Formula  Space group  Functional  Remark  Harmonic mean of the directional hole effective masses [mₑ]
2H-WTe2  P63/mmc  r2SCAN+rVV10  doubtful  0.493
SrPbAsI  R3m  rev-vdW-DF2  -  0.642